DFT results

crystal & space group & method & energy of formation [eV per atom] \\
\hline
triclinic Li$_{6}$O$_{12}$V$_{5}$ & P1 & r2SCAN+U & -2.45 \\
tetragonal Au$_{4}$CuSi$_{3}$Sr$_{2}$ & P$\bar{4}$m2 & r²SCAN & -0.50 \\
monoclinic BaNbO$_{6}$Rh & C2 & r²SCAN & -2.16 \\
hexagonal BaO$_{18}$W$_{6}$ & P6mm & r2SCAN+U & -2.32 \\